HSEsol predicts that ScInGa2Al4O12 (#6) (remark: doubtful: it includes the strain energy of another functional's geometry) has an energy of mixing from ScGaAl2O6 and InGaAl2O6 in the Pm structure of 0.258 meV/atom.